First-principles data

At the GGA-PBEsol level, CoMo (space group Pm-3m, No. 221) shows a crystal density of 9.899 g/cm^3, a nearest-neighbor distance averaged over all atoms of 2.565 Å, a cell length a of 2.962 Å and a mean bond length between the Co site and its 8 nearest neighbours of 2.565 Å.